* AuBa₂Pd₃Sn₄ [#115], neutral Sn-site vacancy (site 1 of 3), periodic cell with 30 atoms: r2SCAN mean outward shift of the defect site's first shell of neighbours 0.113 Å, largest shift of a host atom 0.192 Å
* Ni₃W [#139], (100)-oriented surface, film thickness 8.9 Å: PBEsol surface energy 3.09 J/m2